First-principles data

| crystal | symmetry | system | functional | remark | result |
|---|---|---|---|---|---|
| In4BiSb3 | I4mm | at 1.5 GPa | r2SCAN | - | electronic density of states near the Fermi level (within about 0.2 eV) 0.271 states/eV per atom |
| ZnVAlO4 | Imma | - | PBEsol+DMFT | - | maximum PM-phase persistent d-shell moment 1.962 μB; largest instantaneous d-electron local moment 2.158 μB |
| Mg4La2ZnHg3 | Amm2 | - | r2SCAN | - | enthalpy of formation -0.39 eV atom⁻¹ |
| BeZnSe2 | Pmc21, no. 26 | - | evGW@r2SCAN | - | calculated band gap E_g 4.20 eV |
| ZrIrLiAl | F-43m, no. 216 | - | PBEsol+SOC | - | electronic density of states near the Fermi level (within about 0.2 eV) 0.921 states/eV per atom |
| LaZrZnCd | I4/mmm | - | PBEsol | - | calculated band gap E_g 0.00 eV |
| NiAs-type IrSb | - | - | PBEsol | - | electronic density of states near the Fermi level (within about 0.2 eV) 0.487 states/eV per atom; avg. Fermi velocity v_F 7.260 10⁵ m/s |
| In3PAs2 | Pmm2, no. 25 | - | r2SCAN | without LO-TO splitting | highest phonon wavenumber at q = 0 (without LO–TO splitting) 321 1/cm |